First-principles data

According to transition-state theory on optB88-vdW//r2SCAN+rVV10, the reaction C3H9Si* + H2O → C3H10OSi + H* at a full inhibitor layer of (dimethylamino)trimethylsilane (bound by SiMe3(NMe2) + H* → SiC3H9* + C2H7N; 2.7 per nm²) on amorphous MoO₃ surface bearing 4.1 OH groups per square nanometer, a model of the native oxide on Mo metal (supercell area 1.46 nm², p_gas = 10 Pa) (remark: r2SCAN+rVV10 missed its lab check on layers' densities and losses; an approximate top, which may be no true saddle; one patch of a glass that a learned potential made; the loss may only thin the layer; with estimated vibrations) has a base-10 logarithm of the per-site net rate in s⁻¹ at 150 °C, assuming no competing reactions of -9.9, a base-10 logarithm of the per-site net rate in s⁻¹ at 250 °C, assuming no competing reactions of -7.9, a base-10 logarithm of the per-site net rate in s⁻¹ at 350 °C, assuming no competing reactions of -6.5 and a base-10 logarithm of the per-site net rate in s⁻¹ at 450 °C, assuming no competing reactions of -5.5. At the transition-state theory on rev-vdW-DF2//r2SCAN+rVV10 level, the reaction Hf(OtBu)4 → C16H35HfO4* + H* (by C-H scission; Hf(OtBu)4 = tetrakis(tert-butoxo)hafnium) at a full inhibitor layer of trimethoxy(propyl)silane (bound by Si(nPr)(OMe)3 → SiC5H13O2* + CH2O* + ½ H2; 2.0 per nm²), less one molecule per cell, on bare tungsten(110) (supercell area 1.48 nm², p_gas = 10 Pa) (remark: not checked against measurements; assumes that the H is carried off; the reference layer relaxed to a lower form; with estimated vibrations) shows a base-10 logarithm of the per-site net rate in s⁻¹ at 150 °C, assuming no competing reactions of -0.7, a base-10 logarithm of the per-site net rate in s⁻¹ at 250 °C, assuming no competing reactions of -2.0 and a base-10 logarithm of the per-site net rate in s⁻¹ at 350 °C, assuming no competing reactions of -2.8. According to transition-state theory on HSE06-D3(BJ)//r2SCAN+rVV10, the reaction O-H* + MoCl5 → O-MoCl4* + HCl at a full inhibitor layer of trichloro(propyl)silane (bound by Si(nPr)Cl3 + H* → SiC3H7Cl2* + HCl; 2.7 per nm²), less one molecule per cell, on amorphous Al₂O₃ surface with an OH density of 7.2 nm⁻² (supercell area 1.11 nm², p_gas = 10 Pa) (remark: not checked against measurements; one patch of a glass that a learned potential made; the slab has a lower form; with estimated vibrations) has a base-10 logarithm of the per-site net rate in s⁻¹ at 250 °C, assuming no competing reactions of 2.5, a base-10 logarithm of the per-site net rate in s⁻¹ at 400 °C, assuming no competing reactions of 2.2 and a base-10 logarithm of the per-site net rate in s⁻¹ at 550 °C, assuming no competing reactions of 1.6. According to transition-state theory on HSE06-D3(BJ)//r2SCAN+rVV10, the reaction O-H* + Ru(EtCp)2 → O-Ru(EtCp)* + EtCpH (Ru(EtCp)2 = bis(ethylcyclopentadienyl)ruthenium) at a full inhibitor layer of trimethoxy(propyl)silane (bound by Si(nPr)(OMe)3 + H* → SiC5H13O2* + CH4O; 2.8 per nm²) on amorphous SiO₂ surface with an OH density of 4.1 nm⁻² (supercell area 1.45 nm², p_gas = 10 Pa) (remark: not checked against measurements; from a constrained structure, not a true saddle; one patch of a glass that a learned potential made; the final products' energy is unknown; the slab has a lower form; with estimated vibrations) has a base-10 logarithm of the per-site net rate in s⁻¹ at 150 °C, assuming no competing reactions of -80.8, a base-10 logarithm of the per-site net rate in s⁻¹ at 250 °C, assuming no competing reactions of -66.0 and a base-10 logarithm of the per-site net rate in s⁻¹ at 350 °C, assuming no competing reactions of -55.9. At the transition-state theory on r2SCAN+rVV10 level, the reaction RuO4 → RuO3* + O* at a full inhibitor layer of methanesulfonic acid (bound by MeSO3H → CH3SO3* + ½ H2; 5.7 per nm²), less one molecule per cell, on bare ruthenium(0001) (supercell area 1.57 nm², p_gas = 10 Pa) (remark: not checked against measurements; from a constrained structure, not a true saddle; the inhibitors move aside, over an unknown barrier; the product can fall back, so it assumes a further step that takes 1 s; with estimated vibrations) shows a base-10 logarithm of the per-site net rate in s⁻¹ at 150 °C, assuming no competing reactions of -2.3, a base-10 logarithm of the per-site net rate in s⁻¹ at 250 °C, assuming no competing reactions of -1.8 and a base-10 logarithm of the per-site net rate in s⁻¹ at 350 °C, assuming no competing reactions of -1.4. According to transition-state theory on r2SCAN+rVV10, the reaction Mo(CO)5* + H2 → Mo(CO)4(H2)* + CO on amorphous TiO₂ surface with 4.1 OH groups per nm² after chemisorption of Mo(CO)₆ as Mo(CO)₅* with elimination of CO (supercell area 1.46 nm², p_gas = 10 Pa) (remark: not checked against measurements; one patch of a glass that a learned potential made; the ligand could probably leave far faster unaided) has a base-10 logarithm of the per-site net rate in s⁻¹ at 150 °C, assuming no competing reactions of -7.2, a base-10 logarithm of the per-site net rate in s⁻¹ at 250 °C, assuming no competing reactions of -4.6, a base-10 logarithm of the per-site net rate in s⁻¹ at 350 °C, assuming no competing reactions of -2.8 and a base-10 logarithm of the per-site net rate in s⁻¹ at 450 °C, assuming no competing reactions of -1.5. According to transition-state theory on optB88-vdW//r2SCAN+rVV10, the reaction Ru(tmm)(CO)3 → Ru(tmm)(CO)2* + CO* (Ru(tmm)(CO)3 = tricarbonyl(trimethylenemethane)ruthenium) at a full inhibitor layer of benzenethiol (bound by PhSH → C6H5S* + ½ H2; 5.4 per nm²), less one molecule per cell, on bare copper(111) (supercell area 1.48 nm², p_gas = 10 Pa) (remark: not checked against measurements; a higher saddle may lie on the way; a lower path may exist; the inhibitors move aside, over an unknown barrier; the product can fall back, so it assumes a further step that takes 1 s; with estimated vibrations) has a base-10 logarithm of the per-site net rate in s⁻¹ at 150 °C, assuming no competing reactions of -54.6, a base-10 logarithm of the per-site net rate in s⁻¹ at 250 °C, assuming no competing reactions of -46.7 and a base-10 logarithm of the per-site net rate in s⁻¹ at 350 °C, assuming no competing reactions of -41.3. At the transition-state theory on r2SCAN+rVV10 level, the reaction Mo(C6H6)2 → Mo(C6H6)* + C6H6 at a full inhibitor layer of acetic acid (bound by AcOH + NH2* → C2H3O2* + NH3; 4.3 per nm²), less one molecule per cell, on a-Si₃N₄ slab terminated by NH₂ (4.3 nm⁻²) and NH (4.3 nm⁻²) (supercell area 1.16 nm², p_gas = 10 Pa) (remark: not checked against measurements; a structure isn't fully relaxed; its edge-sharing tetrahedra may be unusually reactive; one patch of a glass that a learned potential made; the slab has a lower form; with estimated vibrations) shows a base-10 logarithm of the per-site net rate in s⁻¹ at 150 °C, assuming no competing reactions of -9.6, a base-10 logarithm of the per-site net rate in s⁻¹ at 250 °C, assuming no competing reactions of -7.2 and a base-10 logarithm of the per-site net rate in s⁻¹ at 350 °C, assuming no competing reactions of -5.6. At the transition-state theory on HSE06-D3(BJ)//r2SCAN+rVV10 level, the reaction O-H* + benzaldehyde → O-(benzaldehyde·H)* on amorphous HfO₂ surface with an OH density of 6.7 nm⁻² (supercell area 1.19 nm², p_gas = 10 Pa) (remark: r2SCAN+rVV10 missed its lab check on sticking probabilities; one patch of a glass that a learned potential made; the product can fall back, so it assumes a further step that takes 1 s; with estimated vibrations) shows a base-10 logarithm of the per-site net rate in s⁻¹ at 150 °C, assuming no competing reactions of -8.1, a base-10 logarithm of the per-site net rate in s⁻¹ at 250 °C, assuming no competing reactions of -7.6, a base-10 logarithm of the per-site net rate in s⁻¹ at 350 °C, assuming no competing reactions of -8.7 and a base-10 logarithm of the per-site net rate in s⁻¹ at 450 °C, assuming no competing reactions of -9.5. At the transition-state theory on optB88-vdW//r2SCAN+rVV10 level, the reaction Mo(PhEt)2 → C16H19Mo* + H* (by C-H scission, on the surface's metal atoms; Mo(PhEt)2 = bis(ethylbenzene)molybdenum) at a full inhibitor layer of pyridine (bound by pyridine → C5H4N* + ½ H2; 4.5 per nm²), less one molecule per cell, on clean (100)-oriented TiN surface (supercell area 1.78 nm², p_gas = 10 Pa) (remark: not checked against measurements; a structure isn't fully relaxed; an unconfirmed saddle; assumes that the H is carried off; other bonds change too; with estimated vibrations) shows a base-10 logarithm of the per-site net rate in s⁻¹ at 150 °C, assuming no competing reactions of -16.1, a base-10 logarithm of the per-site net rate in s⁻¹ at 250 °C, assuming no competing reactions of -13.4 and a base-10 logarithm of the per-site net rate in s⁻¹ at 350 °C, assuming no competing reactions of -11.5. According to transition-state theory on HSE06-D3(BJ)//r2SCAN+rVV10, the reaction O-H* + MoO2Cl2 → O-MoO2Cl* + HCl at a full inhibitor layer of ethanol (bound by EtOH + OH* → C2H5O* + H2O; 3.4 per nm²), less one molecule per cell, on amorphous WO₃ with 4.1 OH/nm² (model of the native oxide on W) (supercell area 1.46 nm², p_gas = 10 Pa) (remark: not checked against measurements; from a constrained structure, not a true saddle; one patch of a glass that a learned potential made; with estimated vibrations) has a base-10 logarithm of the per-site net rate in s⁻¹ at 250 °C, assuming no competing reactions of -1.1, a base-10 logarithm of the per-site net rate in s⁻¹ at 400 °C, assuming no competing reactions of -1.0 and a base-10 logarithm of the per-site net rate in s⁻¹ at 550 °C, assuming no competing reactions of -0.9. According to transition-state theory on rev-vdW-DF2//r2SCAN+rVV10, the reaction MoO2Cl2 → MoO2Cl* + Cl* at a full inhibitor layer of ethanol (bound by EtOH → C2H5O* + ½ H2; 4.2 per nm²) on bare platinum(111) (supercell area 1.67 nm², p_gas = 10 Pa) (remark: not checked against measurements; from a constrained structure, not a true saddle; the inhibitors move aside, over an unknown barrier; the product can fall back, so it assumes a further step that takes 1 s; the reference layer relaxed to a lower form; the top may be a constrained point on the way into the layer; with estimated vibrations) has a base-10 logarithm of the per-site net rate in s⁻¹ at 250 °C, assuming no competing reactions of -10.1, a base-10 logarithm of the per-site net rate in s⁻¹ at 400 °C, assuming no competing reactions of -10.7 and a base-10 logarithm of the per-site net rate in s⁻¹ at 550 °C, assuming no competing reactions of -11.1. At the transition-state theory on ωB97M-V//r2SCAN+rVV10 level, the reaction O-H* + Ru(EtCp)(dmpd) → O-Ru(EtCp)* + Hdmpd (Ru(EtCp)(dmpd) = (2,4-dimethylpentadienyl)(ethylcyclopentadienyl)ruthenium) on amorphous Ta₂O₅ surface with an OH density of 4.7 nm⁻² (supercell area 1.27 nm², p_gas = 10 Pa) (remark: r2SCAN+rVV10 missed its lab check on sticking probabilities; a lower path may exist; one patch of a glass that a learned potential made; the product can fall back, so it assumes a further step that takes 1 s; the saddle may be that of another motion; the slab has a lower form; with estimated vibrations) shows a base-10 logarithm of the per-site net rate in s⁻¹ at 150 °C, assuming no competing reactions of -6.6, a base-10 logarithm of the per-site net rate in s⁻¹ at 250 °C, assuming no competing reactions of -3.7, a base-10 logarithm of the per-site net rate in s⁻¹ at 350 °C, assuming no competing reactions of -2.2 and a base-10 logarithm of the per-site net rate in s⁻¹ at 450 °C, assuming no competing reactions of -1.3. According to transition-state theory on optB88-vdW//r2SCAN+rVV10, the reaction OH* + BuSH → SBu* + H2O (BuSH = butanethiol) on OH-covered Cu₂O(100) (5.6 bridging OH per nm²), a model for native Cu oxide (supercell area 1.43 nm², p_gas = 10 Pa) (remark: r2SCAN+rVV10 missed its lab check on sticking probabilities) has a base-10 logarithm of the per-site net rate in s⁻¹ at 150 °C, assuming no competing reactions of 1.5, a base-10 logarithm of the per-site net rate in s⁻¹ at 250 °C, assuming no competing reactions of 1.0, a base-10 logarithm of the per-site net rate in s⁻¹ at 350 °C, assuming no competing reactions of 0.8 and a base-10 logarithm of the per-site net rate in s⁻¹ at 450 °C, assuming no competing reactions of 0.6. According to transition-state theory on optB88-vdW//r2SCAN+rVV10, the reaction [C2H3O2]* + Ru(tmm)(CO)3 → [C2H3O2]Ru(tmm)(CO)2* + CO (Ru(tmm)(CO)3 = tricarbonyl(trimethylenemethane)ruthenium) at a full inhibitor layer of acetic acid (bound by AcOH + OH* → C2H3O2* + H2O; 5.7 per nm²), less one molecule per cell, on wurtzite CoO(0001) with 5.7 bridging OH per nm² (a model of cobalt's native oxide) (1.40 nm² cell, gas at 10 Pa) (remark: not checked against measurements; an unconfirmed saddle; this method nearly closes the oxide's gap; with estimated vibrations) has a base-10 logarithm of the per-site net rate in s⁻¹ at 150 °C, assuming no competing reactions of -25.1, a base-10 logarithm of the per-site net rate in s⁻¹ at 250 °C, assuming no competing reactions of -20.5 and a base-10 logarithm of the per-site net rate in s⁻¹ at 350 °C, assuming no competing reactions of -17.4.